HfSiO4 (space group I41/amd), B on Si's site next to P on Si's site, charge +1, spin 1/2, about Cs symmetry, nucleus: B with 4 O at 1.45 to 1.62 Å, part of the defect, 1.62 Å from the atom with the most spin by r²SCAN on HSE06 geometries (remark: in a test radical the isotropic part was over 25% off the all-electron value) => isotropic ¹¹B hyperfine coupling constant -16.0 MHz, ¹¹B anisotropic hyperfine constant b (A∥ = a + 2b) 2.26 MHz
hexagonal Ti3SiC2 (space group P63/mmc), Pt substituting for C by optB86b-vdW on r²SCAN geometries (remark: not checked against measurements) => solution energy of Pt relative to bulk Pt and diamond 4.49 eV
homogeneous gas-phase step Co(2,4-pentanedionate)2 + CH3 ⟶ Co(CH3C(O)CHC(CH2)O)(2,4-pentanedionate) + CH4, acac: acetylacetonate by transition-state theory with Eckart tunneling on PBE0-D3(BJ)//ωB97X-D3(BJ) (remark: not checked against measurements) => log10 of the high-pressure-limit rate constant (cm³ molecule⁻¹ s⁻¹) at 100 °C -15.3, log10 of the high-pressure-limit rate constant (cm³ molecule⁻¹ s⁻¹) at 200 °C -14.8, log10 of the high-pressure-limit rate constant (cm³ molecule⁻¹ s⁻¹) at 300 °C -14.4, log10 of the high-pressure-limit rate constant (cm³ molecule⁻¹ s⁻¹) at 400 °C -14.1
Co(CO)3(NO)/CoSi(100) adsorption system (Co/Si-terminated, 5.1 CH3/nm² preadsorbed), in-plane cell area 1.17 nm² by rev-vdW-DF2 (remark: the surface itself rearranges; the layer rearranges into a higher form than its reference, and a lower one may exist; an adsorbed state may be short-lived) => shortest interfacial Co–Si bond, adsorbate Co to surface Si 2.40 Å, shortest cobalt-cobalt bond from adsorbate to surface 2.51 Å, shortest interfacial C–Co bond, adsorbate C to surface Co 1.77 Å, shortest interfacial N–Co bond, adsorbate N to surface Co 1.87 Å, shortest interfacial N–Si bond, adsorbate N to surface Si 1.88 Å, shortest interfacial O–Si bond, adsorbate O to surface Si 1.73 Å
AlN(0001) with a 3:4 ratio of adsorbed F to top-layer Al, Al atom (bonded to 2 C and Cl, and to F of the surface) of intact adsorbed AlMe2Cl, coverage 1.00 × 10¹⁴ cm⁻² by r²SCAN on r²SCAN+rVV10 geometries (remark: the slab has an unscreened polarization field; at best metastable, as a reacted form is lower; a bond of the surface opens) => initial-state Bader charge of Al (no core hole) 2.37 e, Bader atomic charge q(Al) in the core-hole final state, hole charge counted 2.52 e, screening electrons gained by the adsorbate with the core hole (Bader count, which overstates charge transfer) 0.20
C (space group Fd-3m), Mg on C's site next to Si on C's site, in its lowest form at each charge by DFT-HSE06 => ΔEf (q = +1, EF = E_VBM) at a hydrostatic volume change ΔV/V0 = -1.5% 693 meV, ΔEf (q = +1, EF = E_VBM) at a hydrostatic volume change ΔV/V0 = +1.5% -684 meV, formation energy relative to the unstrained crystal at -2% biaxial strain in the (001) plane, most stable orientation, defect charge +1, Fermi energy at the valence band edge 1663 meV, formation energy relative to the unstrained crystal at +2% biaxial strain in the (001) plane, most stable orientation, defect charge +1, Fermi energy at the valence band edge -1502 meV, formation enthalpy change of the defect in charge state +1 with uniaxial loading along [110] to -1% strain, preferred orientation, Fermi energy at the valence-band edge 264 meV, formation enthalpy change of the defect in charge state +1 with uniaxial loading along [110] to +1% strain, preferred orientation, Fermi energy at the valence-band edge -514 meV
Dy2O3 (space group Ia-3), Nb on Dy's site, on the 8a site with 6 O neighbours at a mean 2.28 Å by DD-RSH-CAM (remark: less sure for a partly filled d or f shell; the host's gap may be too wide) => transition level ε(2+/+) measured from the VBM 4.42 eV, transition level ε(2+/+) measured down from the CBM 2.30 eV, transition level ε(+/0) measured from the VBM 5.45 eV, donor ionization energy (+/0) 1.28 eV, acceptor ionization energy (0/-) 6.11 eV, transition level ε(0/-) measured down from the CBM 0.62 eV
a-In–Ga–Zn–O with cation ratio In:Ga:Zn = 1:2:1, O atom (bonded to 1 In, 1 Ga and 1 Zn at 1.83 to 2.14 Å), quenched structure 5, no defects by HSE06 on r²SCAN geometries (remark: such values missed their lab check; a learned potential made the glass) => nuclear quadrupole coupling constant C_Q of ¹⁷O 2.94 MHz
first transition state in the aqueous cleavage of the Si-O bond of Si(OH)3-OB(OH)2 (a cluster model of borosilicate glass) by F⁻ with NH4⁺, 3 further explicit waters, etchant at 1 mol/L, its parts already together, associative path; at this point: Si-F forms by B3LYP-D4/C-PCM => Si-O bond distance (bond to the leaving group) 1.633 Å, magnitude of the imaginary wavenumber 202 cm^-1, silicon–fluorine separation along the forming bond 2.272 Å, angle θ between the incipient bond and the bond to the leaving group (LG) 87 degrees
reaction HfHCpCl2* → HfCpCl2* + H* on Hf/N-terminated HfN(100) by harmonic transition-state theory on optB88-vdW//rev-vdW-DF2 (remark: the same calculation in rev-vdW-DF2 missed its lab check on barriers) => log10 of the rate constant of the forward reaction in s⁻¹ at 200 °C 3.2, log10 of the rate constant of the forward reaction in s⁻¹ at 300 °C 5.0, log10 of the rate constant of the forward reaction in s⁻¹ at 400 °C 6.3, log10 of the reverse rate constant in s⁻¹ at 300 °C, per site at unit coverages 10.0
RuCl2(CO)3* dissociation to RuCl(CO)3* + Cl* on B/Ru(0001) with 23.6 B atoms/nm², in-plane cell area 1.02 nm² by optB88-vdW//rev-vdW-DF2 (remark: the same calculation in rev-vdW-DF2 missed its lab check on clean surfaces' barriers; the surface itself rearranges; the layer has a lower arrangement that the search missed; the saddle has no imaginary mode on a rigid slab; the search may have missed a lower arrangement of the layer; further bonds break past the saddle) => intrinsic activation energy of the surface step, from the adsorbed reactant 0.29 eV
reaction Al(EtCp)(CH3)* → Al(EtCp)* + CH3* on Al-terminated NiAl(100) by harmonic transition-state theory on r²SCAN+rVV10//rev-vdW-DF2 (remark: the same calculation in rev-vdW-DF2 missed its lab check on barriers; an adsorbate's ring lies on the surface, and has nearly left its metal) => log10 of the rate constant of the forward reaction in s⁻¹ at 200 °C 7.4, log10 of the rate constant of the forward reaction in s⁻¹ at 300 °C 8.3, log10 of the rate constant of the forward reaction in s⁻¹ at 400 °C 8.9, log10 of the reverse rate constant in s⁻¹ at 300 °C, per site at unit coverages 4.6
Zn2SnO4 (P4122) with 25% Mo substitution for Sn (3.1×10²¹ cm⁻³), periodically repeated neutral dopants, lattice constants fixed at the undoped r2SCAN values, no SOC by HSE06 on r²SCAN geometries (remark: not checked against measurements; other states lie between the host-like edges) => calculated doping-induced band gap change between the host-like band edges 0.308 eV, calculated lowest unoccupied minus highest occupied band energy in the doped supercell over the k-point set 1.601 eV
cubic intermetallic AuAl2 (space group Fm-3m), isolated 0.64 nm thick (110) slab, 3-monolayer film, J ∥ [001], 300 K by RPBE on rescaled r²SCAN geometries (remark: not checked against measurements) => ballistic conductance per unit width at E − EF = -0.2 eV 6.69 G₀/nm, ballistic conductance per unit width at E − EF = -0.1 eV 6.66 G₀/nm, ballistic conductance per unit width at E − EF = +0.1 eV 6.10 G₀/nm, ballistic conductance per unit width at E − EF = +0.2 eV 5.80 G₀/nm
wurtzite AlN with Ga on 16.7% of the cation sites and Lu on 16.7% of the cation sites, stress-free, one quasi-random Al32Ga8Lu8N48 cell, uniform polarization reversal through the layered hexagonal structure by DFT (LDA) (remark: the same calculation in r2SCAN+rVV10 missed its lab check; real films switch at far lower fields) => intrinsic coercive field for forward switching, from the steepest slope of the energy path 24.1 MV/cm, intrinsic coercive field for backward switching, from the steepest slope of the energy path 24.4 MV/cm
rocksalt MgO, B substituting for O, charge q = 0, 2S = 3, n_def = 1×10²⁰ cm⁻³, T = 300 K, BTE-RTA by HSE06 (partly with r²SCAN force constants) + T-matrix and Boltzmann transport (remark: the same calculation in r2SCAN missed its lab check; leaves out scattering by the defect's spin or reorientation) => phonon frequency at 50% cumulative lattice thermal conductivity 5.7 THz, phonon mean free path Λ corresponding to a normalized cumulative thermal conductivity of 50% 41 nm